Simulation summary

Crystal & Space group & Case & Functional & Result \\
\hline
Mg-Ag compound Mg5Ag9 & Pmma, no. 51 & (001) slab, different surface termination & r2SCAN meta-GGA & work function 4.21 eV \\
manganese cobalt germanide (MnCo4Ge6) & I-42m, no. 121 & - & r2SCAN meta-GGA & cell volume per atom 14.4 A^3/atom \\
NbBaSbO6 & P312, no. 149 & - & r2SCAN meta-GGA & cell volume per atom 15.8 A^3/atom \\
CaPb2Sb2 & R-3m & interstitial H & r2SCAN meta-GGA & change in total cell magnetisation on addition of one hydrogen atom 0.00 μB \\